DFT results

| Compound | System | Theory | Remark | Nearest-neighbour distance from In [Å] |
|---|---|---|---|---|
| one additional In atom in an sp²-bonded amorphous BN network | q = +2, average of the lowest-energy sites of the cells | r2SCAN | this method missed its lab check; the glass is a bond-switching model; charge or spin leaves the guest in some cells | 2.29 |